Calculated properties

Crystal & Case & Functional & Remark & Result \\
\hline
breakdown of BHOH already adsorbed on molybdenum (111) into BH* and OH* & - & r2SCAN+rVV10//rev-vdW-DF2 & the same calculation in rev-vdW-DF2 missed its lab check & energy barrier for the surface reaction from the adsorbed initial state 0.48 eV \\
the reaction Rh(acac)(CO)2* → Rh(CO)2* + acac* on Rh(111) precovered with 10.2 Si per nm² & 1.57 nm² cell, acac: acetylacetonate & RPBE//rev-vdW-DF2 & - & energy barrier for the surface reaction from the adsorbed initial state 0.32 eV; transition-state energy relative to the gas-phase reactant -1.27 eV \\
reaction Ru(EtCp)2* → Ru(EtCp)* + (EtCp)* on Ru(0001) precovered with 5.0 H per nm² & surface cell area 1.59 nm² & rev-vdW-DF2 & this method missed its lab check on clean surfaces' barriers; the search may have missed a lower arrangement of the layer; a lower path, on which other bonds change too, may exist; the path may rise further; only an estimate, as no saddle converged & energy barrier for the surface reaction from the adsorbed initial state 1.80 eV; transition-state energy relative to the gas-phase reactant 0.37 eV \\
the reaction CO2* → CO* + O* on Ir(111) & - & rev-vdW-DF2 & this method missed its lab check & energy barrier for the surface reaction from the adsorbed initial state 0.49 eV; transition-state energy relative to the gas-phase reactant 0.32 eV \\
reaction Ir(CH3NC(CH2)NCH3)* → Ir* + CH3NC(CH2)NCH3* on Si-terminated IrSi(011) (axes b < a < c) & - & optB88-vdW//rev-vdW-DF2 & the same calculation in rev-vdW-DF2 missed its lab check & energy barrier for the surface reaction from the adsorbed initial state 1.26 eV \\
the reaction C6H6* → cyclo[CCHCHCHCHCH]* + H* on Si-terminated hexagonal MoSi2(10-11) & - & rev-vdW-DF2 & this method missed its lab check & energy barrier for the surface reaction from the adsorbed initial state 1.02 eV; transition-state energy relative to the gas-phase reactant 0.52 eV \\